## gaseous Sb(SiMe3)3, name: tris(trimethylsilyl)antimony
binary-encounter-Bethe (BEB) theory on G0W0 levels//ωB97X-D3(BJ) results
remark: not checked against measurements
total cross section for ionization by electron impact at 8 eV: 0.122 Å²
total cross section for ionization by electron impact at 10 eV: 1.53 Å²
total cross section for ionization by electron impact at 12 eV: 3.95 Å²
total cross section for ionization by electron impact at 15 eV: 9.30 Å²
total cross section for ionization by electron impact at 20 eV: 20.7 Å²
total cross section for ionization by electron impact at 30 eV: 35.5 Å²

## gaseous Cr(PF3)3, name: tris(trifluorophosphine)chromium
binary-encounter-Bethe (BEB) theory on G0W0 levels//ωB97X-D3(BJ) results
remark: not checked against measurements; a ground state's spin is unsure
total cross section for ionization by electron impact at 8 eV: 0.165 Å²
total cross section for ionization by electron impact at 10 eV: 0.699 Å²
total cross section for ionization by electron impact at 12 eV: 1.28 Å²
total cross section for ionization by electron impact at 15 eV: 2.34 Å²
total cross section for ionization by electron impact at 20 eV: 5.19 Å²
total cross section for ionization by electron impact at 30 eV: 11.7 Å²

## gaseous YI2, name: yttrium diiodide
binary-encounter-Bethe (BEB) theory on G0W0 levels//ωB97X-D3(BJ) results
remark: not checked against measurements
total cross section for ionization by electron impact at 8 eV: 0.344 Å²
total cross section for ionization by electron impact at 10 eV: 0.893 Å²
total cross section for ionization by electron impact at 12 eV: 3.40 Å²
total cross section for ionization by electron impact at 15 eV: 7.00 Å²
total cross section for ionization by electron impact at 20 eV: 11.0 Å²
total cross section for ionization by electron impact at 30 eV: 15.2 Å²

## gaseous CuCp(thf), name: (cyclopentadienyl)(tetrahydrofuran)copper
binary-encounter-Bethe (BEB) theory on G0W0 levels//ωB97X-D3(BJ) results
remark: not checked against measurements
total cross section for ionization by electron impact at 8 eV: 0.342 Å²
total cross section for ionization by electron impact at 10 eV: 1.17 Å²
total cross section for ionization by electron impact at 12 eV: 2.14 Å²
total cross section for ionization by electron impact at 15 eV: 4.97 Å²
total cross section for ionization by electron impact at 20 eV: 10.6 Å²
total cross section for ionization by electron impact at 30 eV: 19.3 Å²

## gaseous Hf(NH2)3, name: triamidohafnium
binary-encounter-Bethe (BEB) theory on G0W0 levels//ωB97X-D3(BJ) results
remark: not checked against measurements
total cross section for ionization by electron impact at 8 eV: 0.695 Å²
total cross section for ionization by electron impact at 10 eV: 1.37 Å²
total cross section for ionization by electron impact at 12 eV: 2.56 Å²
total cross section for ionization by electron impact at 15 eV: 4.46 Å²
total cross section for ionization by electron impact at 20 eV: 7.51 Å²
total cross section for ionization by electron impact at 30 eV: 11.3 Å²

## gaseous Mo(PMe3)2, name: bis(trimethylphosphine)molybdenum
binary-encounter-Bethe (BEB) theory on G0W0 levels//ωB97X-D3(BJ) results
remark: not checked against measurements
total cross section for ionization by electron impact at 8 eV: 5.85 Å²
total cross section for ionization by electron impact at 10 eV: 8.66 Å²
total cross section for ionization by electron impact at 12 eV: 11.3 Å²
total cross section for ionization by electron impact at 15 eV: 15.7 Å²
total cross section for ionization by electron impact at 20 eV: 23.9 Å²
total cross section for ionization by electron impact at 30 eV: 34.0 Å²

## gaseous SbH(tBu)2, name: bis(tert-butyl)hydridoantimony
binary-encounter-Bethe (BEB) theory on Hartree-Fock orbitals with an ωB97M-V threshold results
remark: not checked against measurements
total cross section for ionization by electron impact at 8 eV: 0.00141 Å²
total cross section for ionization by electron impact at 10 eV: 0.691 Å²
total cross section for ionization by electron impact at 12 eV: 1.70 Å²
total cross section for ionization by electron impact at 15 eV: 4.02 Å²
total cross section for ionization by electron impact at 20 eV: 9.84 Å²
total cross section for ionization by electron impact at 30 eV: 18.4 Å²

## gaseous SiMe2(NHMe), name: dimethyl(methylamido)silicon
binary-encounter-Bethe (BEB) theory on G0W0 levels//ωB97X-D3(BJ) results
remark: not checked against measurements
total cross section for ionization by electron impact at 8 eV: 0.207 Å²
total cross section for ionization by electron impact at 10 eV: 0.620 Å²
total cross section for ionization by electron impact at 12 eV: 1.29 Å²
total cross section for ionization by electron impact at 15 eV: 2.87 Å²
total cross section for ionization by electron impact at 20 eV: 6.59 Å²
total cross section for ionization by electron impact at 30 eV: 11.7 Å²

## gaseous TaF3(NH2), name: amidotrifluorotantalum
binary-encounter-Bethe (BEB) theory on G0W0 levels//ωB97X-D3(BJ) results
remark: not checked against measurements
total cross section for ionization by electron impact at 8 eV: 0.0271 Å²
total cross section for ionization by electron impact at 10 eV: 0.219 Å²
total cross section for ionization by electron impact at 12 eV: 0.483 Å²
total cross section for ionization by electron impact at 15 eV: 0.990 Å²
total cross section for ionization by electron impact at 20 eV: 2.92 Å²
total cross section for ionization by electron impact at 30 eV: 6.09 Å²

## gaseous Si(OEt), name: ethoxosilicon
binary-encounter-Bethe (BEB) theory on G0W0 levels//ωB97X-D3(BJ) results
remark: not checked against measurements
total cross section for ionization by electron impact at 8 eV: 0.313 Å²
total cross section for ionization by electron impact at 10 eV: 0.792 Å²
total cross section for ionization by electron impact at 12 eV: 1.30 Å²
total cross section for ionization by electron impact at 15 eV: 2.51 Å²
total cross section for ionization by electron impact at 20 eV: 4.93 Å²
total cross section for ionization by electron impact at 30 eV: 8.28 Å²

## gaseous Hf(SH)3, name: tris(sulfanyl)hafnium
binary-encounter-Bethe (BEB) theory on G0W0 levels//ωB97X-D3(BJ) results
remark: not checked against measurements
total cross section for ionization by electron impact at 8 eV: 0.0989 Å²
total cross section for ionization by electron impact at 10 eV: 0.417 Å²
total cross section for ionization by electron impact at 12 eV: 1.84 Å²
total cross section for ionization by electron impact at 15 eV: 4.84 Å²
total cross section for ionization by electron impact at 20 eV: 9.32 Å²
total cross section for ionization by electron impact at 30 eV: 14.6 Å²

## gaseous SbH2(NiPr2), name: (diisopropylamido)dihydridoantimony
binary-encounter-Bethe (BEB) theory on Hartree-Fock orbitals with an ωB97M-V threshold results
remark: not checked against measurements
total cross section for ionization by electron impact at 8 eV: 0.0556 Å²
total cross section for ionization by electron impact at 10 eV: 0.625 Å²
total cross section for ionization by electron impact at 12 eV: 1.44 Å²
total cross section for ionization by electron impact at 15 eV: 3.61 Å²
total cross section for ionization by electron impact at 20 eV: 8.78 Å²
total cross section for ionization by electron impact at 30 eV: 16.3 Å²

## gaseous Nb(OMe)2, name: dimethoxoniobium
binary-encounter-Bethe (BEB) theory on G0W0 levels//ωB97X-D3(BJ) results
remark: not checked against measurements
total cross section for ionization by electron impact at 8 eV: 0.419 Å²
total cross section for ionization by electron impact at 10 eV: 1.29 Å²
total cross section for ionization by electron impact at 12 eV: 2.40 Å²
total cross section for ionization by electron impact at 15 eV: 4.22 Å²
total cross section for ionization by electron impact at 20 eV: 7.54 Å²
total cross section for ionization by electron impact at 30 eV: 12.0 Å²

## gaseous ReF, name: rhenium monofluoride
binary-encounter-Bethe (BEB) theory on G0W0 levels//ωB97X-D3(BJ) results
remark: not checked against measurements; a ground state's spin is unsure
total cross section for ionization by electron impact at 8 eV: 0.0965 Å²
total cross section for ionization by electron impact at 10 eV: 0.509 Å²
total cross section for ionization by electron impact at 12 eV: 1.30 Å²
total cross section for ionization by electron impact at 15 eV: 2.41 Å²
total cross section for ionization by electron impact at 20 eV: 4.07 Å²
total cross section for ionization by electron impact at 30 eV: 6.03 Å²

## gaseous Co(vtms)(CO)2(NO), name: dicarbonyl(nitrosyl)(vinyltrimethylsilane)cobalt
binary-encounter-Bethe (BEB) theory on Hartree-Fock orbitals with an ωB97M-V threshold results
remark: not checked against measurements; its ionization threshold is unsure; spin-contaminated
total cross section for ionization by electron impact at 8 eV: 0.0316 Å²
total cross section for ionization by electron impact at 10 eV: 0.188 Å²
total cross section for ionization by electron impact at 12 eV: 0.656 Å²
total cross section for ionization by electron impact at 15 eV: 2.29 Å²
total cross section for ionization by electron impact at 20 eV: 6.88 Å²
total cross section for ionization by electron impact at 30 eV: 15.0 Å²

## gaseous AlH2(OH2), name: aquadihydridoaluminium
binary-encounter-Bethe (BEB) theory on G0W0 levels//ωB97X-D3(BJ) results
remark: not checked against measurements
total cross section for ionization by electron impact at 8 eV: 0.310 Å²
total cross section for ionization by electron impact at 10 eV: 0.859 Å²
total cross section for ionization by electron impact at 12 eV: 1.55 Å²
total cross section for ionization by electron impact at 15 eV: 2.73 Å²
total cross section for ionization by electron impact at 20 eV: 4.33 Å²
total cross section for ionization by electron impact at 30 eV: 6.21 Å²